Simulation summary

When CuCoScF7 in P-1 is calculated with r2SCAN+U (remark: the magnetic order is undecided), the magnetization M is 0.1 μB per atom.

When tetragonal CaC₂ in I4/mmm is calculated with r2SCAN, the magnetization M is 0.0 μB per atom.

When Cs4SnGe8 in Pmn21 is calculated with r2SCAN, the magnetization M is 0.0 μB per atom.

When monoclinic GeSeS₃ in C2/c is calculated with r2SCAN+rVV10, the magnetization M is 0.0 μB per atom.

When cubic Fe₂₁Al₂B₆ in Fm-3m is calculated with r2SCAN, the magnetization M is 1.7 μB per atom.

When trigonal ordered Sc₀.₈Al₀.₂N in P3m1 is calculated with r2SCAN, the magnetization M is 0.0 μB per atom.

When ZnSi2O5 in Cccm is calculated with r2SCAN, the magnetization M is 0.0 μB per atom.

We ran r2SCAN+U on tetragonal ZnCo₂MnO₄ in I-42m and found that its magnetization M is 0.1 μB per atom.